DFT results

Q: What does r²SCAN give for Cu2CaSnSe3S [Cm, No. 8]?
A: The average distance from the Ca site to its 4 nearest neighbors is 2.811 Å.

Task: estimate the HSE result for CaMoO4 [P21/c, No. 14].
Answer: average distance from the Ca site to its 4 nearest neighbors 2.223 Å

Task: estimate the r²SCAN result for CaBeSe2 [Cm, No. 8].
Answer: average distance from the Ca site to its 4 nearest neighbors 2.900 Å